{"formula": "CsRbSb₂O₆", "sg": "Fm3̄m, cubic", "case": "substitutional Tl impurity at the Rb site (TlRb), substituted fraction x = 1/4", "xc": "r2SCAN+rVV10", "remark": "doubtful: it includes the strain energy of another functional's geometry", "substitution energy [eV]": 1.8}
{"formula": "TiTaSi4", "sg": "Amm2", "case": "neutral Ti-on-Si antisite (site 3 of 4), 30-atom cell", "xc": "PBEsol", "density of states within about 0.4 eV of the Fermi level [states/eV per atom]": 0.422}
{"formula": "Rh2Sn", "sg": "Pnma", "case": "In substituting for Sn, 12.5% In", "xc": "PBEsol", "lattice constant a [Å]": 5.509, "lattice constant b [Å]": 4.186, "lattice constant c [Å]": 8.047, "mean distance from the doped site to its 10 nearest neighbours [Å]": 2.751, "change in volume per atom [%]": -0.147}
{"formula": "SnO", "case": "substitutional In impurity at the Sn site (InSn) in a sheet, x_In = 25%", "xc": "PBE", "remark": "doubtful: the average over energy may be far from the value at the Fermi level itself, and can even change the other way", "density of states within about 0.4 eV of the Fermi level [states/eV per atom]": 0.355}
{"formula": "Ga2AlAs2Sb", "sg": "Imm2", "xc": "PET-OMAD-S (machine-learned potential)", "bulk modulus [GPa]": 58}
{"formula": "NbWSe4", "sg": "P-3m1", "case": "P substituting for Se (site 4 of 4), 1 in 24", "xc": "PBE", "remark": "doubtful: it includes the strain energy of another functional's geometry", "substitution energy [eV]": 1.3}
{"formula": "W₃GeSi₅", "sg": "Cm, monoclinic", "case": "substitutional Ga impurity at the Si site (GaSi) (site 5 of 5), substituted fraction x = 1/15", "xc": "PET-OMat-S (machine-learned potential)", "substitution energy [eV]": 0.6}
{"formula": "HfN", "sg": "P6₃/mmc, hexagonal", "xc": "rVV10", "density of states within about 0.2 eV of the Fermi level [states/eV per atom]": 0.263}
{"formula": "(010)-oriented ordered InSb₀.₅As₀.₅ surface", "sg": "Cm, monoclinic", "case": "d_slab = 6.7 Å", "xc": "PBEsol", "surface energy [J/m²]": 0.5}
{"formula": "β-Sn", "sg": "I41/amd", "case": "Al substituting for Sn, 6.25% Al", "xc": "PBE", "lattice constant a [Å]": 5.889, "lattice constant c [Å]": 3.206, "mean distance from the doped site to its 6 nearest neighbours [Å]": 2.967, "change in volume per atom [%]": -2.138}
{"formula": "(110)-oriented thortveitite-type In₂Ge₂O₇ surface", "sg": "C2/m, monoclinic", "case": "d_slab = 15.9 Å", "xc": "PBE", "surface energy [J/m²]": 0.8}
{"formula": "(001)-oriented rock-salt ScN surface", "sg": "Fm3̄m, cubic", "case": "d_slab = 11.3 Å", "xc": "PBE0", "electron affinity [eV]": 2.7}